NaKGe$_{2}$H$_{6}$ (space group Pm) by SG4 (remark: doubtful: the cell and its end members may not have kept one structure) → excess enthalpy over a mechanical mixture of P21/m KGeH$_{3}$ and P21/m NaGeH$_{3}$ 10.13 meV atom⁻¹